HSE predicts that Ag2HgSiSeTe3 in Cm (remark: doubtful) has a direction-averaged hole mass m$_h$ (harmonic mean) of 0.218 mₑ.